According to Boltzmann equation in the hybrid HSE06, CaV2O6 [C2/m, no. 12] (temperature: 300) has a HSE06-BTE ⟨κ_l⟩ at 300 K of 3.55 W/m·K, a lowest directional lattice thermal conductivity at 300 K from the Boltzmann transport equation with HSE06 of 1.80 W/m·K, a ratio of maximum to minimum directional lattice thermal conductivity at 300 K from the Boltzmann transport equation with HSE06 of 3.17, a phonon ⟨Γ/ω⟩ at 300 K (HSE06, BTE) of 3.79 % and a relative coherence contribution to the lattice thermal conductivity at 300 K (BTE, HSE06) of 11.80 %.